DFT results

Crystal	Theory	Result
N-terminated tungsten carbide-structured TaN(10−12) covered by W(110)	r2SCAN+rVV10	interfacial cleavage energy 3.75 J/m^2; work of adhesion (capped at twice the metal surface energy) 3.75 J/m^2; Young's contact angle 92 °; interfacial separation 1.47 Å
hexagonal NbN(10-10) grown on orthorhombic YGe<sub>3</sub>(001)	r2SCAN+rVV10	work of separation (WoS) 1.30 J/m^2; closest atomic contact across the interface 2.02 Å; CPD 1.55 eV